DFT results

LuScInF7 in Immm, #71 by vdW-DF-C09 => me* 1.05 mₑ
Mg2Pd9In in P4/mmm, #123, neutral Mg-site vacancy (V_Mg), 24-atom cell, from the pure elements by r2SCAN-L (remark: doubtful: it includes the strain energy of another functional's geometry) => energy of formation 2.95 eV